First-principles data

formula  case  method  remark  result
short-circuited TiN(111)/Al0.67Sc0.33N(0001)/TiN(111) capacitor with a wurtzite film and Ti-terminated electrodes  8 cation planes thick, ordered alloy with zigzag chains of the rarer cation, rock-salt TiN strained to fit the film, single domain, with Mg in place of all the outermost cations at its top interface, polarized toward the top interface, at the interface that the polarization points away from  r2SCAN+rVV10  not checked against measurements; the electrode is strained by up to 5.6%; an interface reacted  distance between the film's outermost cation plane and the first electrode plane 2.46 Å; electrode rumpling (first atomic layer) 0.08 Å; electrode Bader charge (half nearest the interface) 5.87 e/nm²; mean Bader charge q_Bader of the film's outermost N -2.19 e; maximum N–cation rumpling at the film's termination (positive for N outward) 0.85 Å
wurtzite Al0.86B0.14N(0001) film sandwiched between two Rh(111) electrodes under short-circuit boundary conditions  8 cation planes thick, ordered alloy with zigzag chains of the rarer cation, fcc Rh strained to fit the film, abrupt single-domain model, at the interface that the polarization points toward  r2SCAN+rVV10  not checked against measurements  distance between the film's outermost cation plane and the first electrode plane 2.36 Å; electrode rumpling (first atomic layer) 0.24 Å; electrode Bader charge (half nearest the interface) -6.10 e/nm²; mean Bader charge q_Bader of the film's outermost N -2.32 e; maximum N–cation rumpling at the film's termination (positive for N outward) -0.08 Å
short-circuited TiN(111)/ZrO2(001)/TiN(111) capacitor with a polar Pca2_1 film and Ti-terminated electrodes  8 cation planes thick, rock-salt TiN strained to fit the film, abrupt single-domain model, polarization counted from cubic fluorite, with 1 O added for each outermost cation at its top interface, polarized toward the top interface, at the interface that the polarization points toward  r2SCAN+rVV10  not checked against measurements; the film reconstructed here  distance between the film's outermost cation plane and the first electrode plane 2.84 Å; electrode rumpling (first atomic layer) 0.11 Å; electrode Bader charge (half nearest the interface) 10.04 e/nm²; mean Bader charge q_Bader of the film's outermost O -1.38 e; maximum O–cation rumpling at the film's termination (positive for O outward) 1.75 Å
slab of Pca2_1 HfO2(111) in contact on both sides with the (111) surface of short-circuited vanadium electrodes  6 cation planes thick, bcc V strained to fit the film, abrupt single-domain model, polarization counted from cubic fluorite, at the interface that the polarization points away from  r2SCAN+rVV10  not checked against measurements; an electrode reconstructed  distance between the film's outermost cation plane and the first electrode plane 2.38 Å; electrode rumpling (first atomic layer) 0.30 Å; electrode Bader charge (half nearest the interface) 3.15 e/nm²; mean Bader charge q_Bader of the film's outermost O -1.35 e; maximum O–cation rumpling at the film's termination (positive for O outward) 1.28 Å
wurtzite Al0.75Y0.25N(0001) film sandwiched between two W(110) electrodes under short-circuit boundary conditions  8 cation planes thick, ordered alloy with zigzag chains of the rarer cation, bcc W strained to fit the film, single domain, at the interface that the polarization points toward  r2SCAN+rVV10  not checked against measurements; the electrode is strained by up to 5.4%; an interface reacted; the film reconstructed here  distance between the film's outermost cation plane and the first electrode plane 2.60 Å; electrode rumpling (first atomic layer) 0.50 Å; electrode Bader charge (half nearest the interface) -2.55 e/nm²; mean Bader charge q_Bader of the film's outermost N -2.21 e; maximum N–cation rumpling at the film's termination (positive for N outward) 1.34 Å
(001)-oriented polar orthorhombic Hf0.5Zr0.5O2 (space group Pca2_1) between short-circuited (110)-oriented molybdenum electrodes  8 cation planes thick, ordered alloy, bcc Mo strained to fit the film, single domain, polarization counted from cubic fluorite, with Sn in place of all the outermost cations at its top interface, polarized away from the top interface, at the interface that the polarization points away from  r2SCAN+rVV10  not checked against measurements; an interface reacted  distance between the film's outermost cation plane and the first electrode plane 2.81 Å; electrode rumpling (first atomic layer) 0.33 Å; electrode Bader charge (half nearest the interface) 6.22 e/nm²; mean Bader charge q_Bader of the film's outermost O -1.12 e; maximum O–cation rumpling at the film's termination (positive for O outward) 1.65 Å
tetragonal (P4mm) KNbO3(001) sandwiched between SrO-terminated SrMoO3(001) electrodes under short-circuit conditions  17 cation planes thick, ending in NbO2, cubic perovskite SrMoO3 strained to fit the film, started as one domain, polarity named as it started, at the interface that the polarization points toward  r2SCAN+rVV10  not checked against measurements; the film split into two opposed domains, so its polarization and field are only means  distance between the film's outermost cation plane and the first electrode plane 2.06 Å; electrode rumpling (first atomic layer) 0.03 Å; electrode Bader charge (half nearest the interface) 1.28 e/nm²; mean Bader charge q_Bader of the film's outermost O -1.30 e; maximum O–cation rumpling at the film's termination (positive for O outward) 0.19 Å
a shorted capacitor of wurtzite AlN (0001) between Ru(0001) electrodes  8 cation planes thick, hcp Ru strained to fit the film, abrupt single-domain model, with 2/3 N added for each outermost cation at its top interface, polarized away from the top interface, at the interface that the polarization points toward  r2SCAN+rVV10  not checked against measurements  distance between the film's outermost cation plane and the first electrode plane 2.47 Å; electrode rumpling (first atomic layer) 0.08 Å; electrode Bader charge (half nearest the interface) -5.66 e/nm²; mean Bader charge q_Bader of the film's outermost N -2.38 e; maximum N–cation rumpling at the film's termination (positive for N outward) -0.63 Å
wurtzite Al0.67Sc0.33N(0001) film sandwiched between two Pt(111) electrodes under short-circuit boundary conditions  8 cation planes thick, ordered alloy with zigzag chains of the rarer cation, fcc Pt strained to fit the film, abrupt single-domain model, with W in place of the metal of the electrode's first plane at its top interface, polarized toward the top interface, at the interface that the polarization points away from  r2SCAN+rVV10  not checked against measurements; an electrode reconstructed  distance between the film's outermost cation plane and the first electrode plane 2.56 Å; electrode rumpling (first atomic layer) 0.40 Å; electrode Bader charge (half nearest the interface) -0.01 e/nm²; mean Bader charge q_Bader of the film's outermost N -1.82 e; maximum N–cation rumpling at the film's termination (positive for N outward) 0.49 Å
a shorted capacitor of tetragonal (P4mm) PbTiO3 (001) between Ir(001) electrodes  16 cation planes thick, ending in TiO2 below and PbO above, fcc Ir strained to fit the film, abrupt single-domain model, polarized away from the top interface, at the interface that the polarization points away from  r2SCAN+rVV10  not checked against measurements  distance between the film's outermost cation plane and the first electrode plane 2.58 Å; electrode rumpling (first atomic layer) 0.23 Å; electrode Bader charge (half nearest the interface) 0.99 e/nm²; mean Bader charge q_Bader of the film's outermost O -1.12 e; maximum O–cation rumpling at the film's termination (positive for O outward) 0.45 Å
(111)-oriented polar orthorhombic HfO2 (space group Pca2_1) between short-circuited (0001)-oriented ruthenium electrodes  6 cation planes thick, hcp Ru strained to fit the film, abrupt single-domain model, polarization counted from cubic fluorite, with 1 O removed for each outermost cation at its top interface, polarized toward the top interface, at the interface that the polarization points away from  r2SCAN+rVV10  not checked against measurements  distance between the film's outermost cation plane and the first electrode plane 2.88 Å; electrode rumpling (first atomic layer) 0.13 Å; electrode Bader charge (half nearest the interface) 1.06 e/nm²; mean Bader charge q_Bader of the film's outermost O -1.24 e; maximum O–cation rumpling at the film's termination (positive for O outward) 0.96 Å
short-circuited capacitor of tetragonal P4mm PbTiO3(001) with Ru-terminated RuAl(001) electrodes  16 cation planes thick, ending in TiO2 below and PbO above, CsCl-type RuAl strained to fit the film, abrupt single-domain model, polarized toward the top interface, at the interface that the polarization points toward  r2SCAN+rVV10  not checked against measurements; the electrode is strained by up to 8.0%  distance between the film's outermost cation plane and the first electrode plane 2.57 Å; electrode rumpling (first atomic layer) 0.19 Å; electrode Bader charge (half nearest the interface) -1.66 e/nm²; mean Bader charge q_Bader of the film's outermost O -1.16 e; maximum O–cation rumpling at the film's termination (positive for O outward) -0.40 Å
short-circuited Ti(0001)/wurtzite Zn0.67Mg0.33O(0001)/Ti(0001) capacitor  8 cation planes thick, ordered alloy with zigzag chains of the rarer cation, hcp Ti strained to fit the film, single domain, at the interface that the polarization points away from  r2SCAN+rVV10  not checked against measurements; an electrode reconstructed; an interface reacted  distance between the film's outermost cation plane and the first electrode plane 2.64 Å; electrode rumpling (first atomic layer) 1.73 Å; electrode Bader charge (half nearest the interface) 16.22 e/nm²; mean Bader charge q_Bader of the film's outermost O -1.43 e; maximum O–cation rumpling at the film's termination (positive for O outward) 2.86 Å
wurtzite AlN(0001) film sandwiched between two Nb(111) electrodes under short-circuit boundary conditions  8 cation planes thick, bcc Nb strained to fit the film, abrupt single-domain model, at the interface that the polarization points toward  r2SCAN+rVV10  not checked against measurements; an electrode reconstructed; the film reconstructed here  distance between the film's outermost cation plane and the first electrode plane 2.01 Å; electrode rumpling (first atomic layer) 0.00 Å; electrode Bader charge (half nearest the interface) -0.63 e/nm²; mean Bader charge q_Bader of the film's outermost N -2.40 e; maximum N–cation rumpling at the film's termination (positive for N outward) -0.55 Å
tetragonal (P4mm) KNbO3(001) sandwiched between short-circuited Ag(001) electrodes  17 cation planes thick, ending in NbO2, fcc Ag strained to fit the film, started as one domain, polarity named as it started, at the interface that the polarization points toward  r2SCAN+rVV10  not checked against measurements; the film split into two opposed domains, so its polarization and field are only means  distance between the film's outermost cation plane and the first electrode plane 2.71 Å; electrode rumpling (first atomic layer) 0.00 Å; electrode Bader charge (half nearest the interface) 0.62 e/nm²; mean Bader charge q_Bader of the film's outermost O -1.21 e; maximum O–cation rumpling at the film's termination (positive for O outward) 0.23 Å
a shorted capacitor of tetragonal (P4mm) PbTiO3 (001) between Ru(0001) electrodes  11 cation planes thick, ending in TiO2, hcp Ru strained to fit the film, abrupt single-domain model, at the interface that the polarization points toward  r2SCAN+rVV10  not checked against measurements  distance between the film's outermost cation plane and the first electrode plane 2.20 Å; electrode rumpling (first atomic layer) 0.28 Å; electrode Bader charge (half nearest the interface) -0.38 e/nm²; mean Bader charge q_Bader of the film's outermost O -1.22 e; maximum O–cation rumpling at the film's termination (positive for O outward) -0.07 Å
short-circuited Ru(0001)/wurtzite Zn0.67Mg0.33O(0001)/Ru(0001) capacitor  8 cation planes thick, ordered alloy with zigzag chains of the rarer cation, hcp Ru strained to fit the film, abrupt single-domain model, at the interface that the polarization points away from  r2SCAN+rVV10  not checked against measurements  distance between the film's outermost cation plane and the first electrode plane 2.73 Å; electrode rumpling (first atomic layer) 0.16 Å; electrode Bader charge (half nearest the interface) 2.72 e/nm²; mean Bader charge q_Bader of the film's outermost O -1.30 e; maximum O–cation rumpling at the film's termination (positive for O outward) 0.75 Å
a shorted capacitor of polar (Pca21) HfO2 (111) between Cr(111) electrodes  6 cation planes thick, bcc Cr strained to fit the film, abrupt single-domain model, polarization counted from cubic fluorite, at the interface that the polarization points toward  r2SCAN+rVV10  not checked against measurements; the electrode is strained by up to 5.6%  distance between the film's outermost cation plane and the first electrode plane 2.40 Å; electrode rumpling (first atomic layer) 0.09 Å; electrode Bader charge (half nearest the interface) 0.30 e/nm²; mean Bader charge q_Bader of the film's outermost O -1.33 e; maximum O–cation rumpling at the film's termination (positive for O outward) 1.03 Å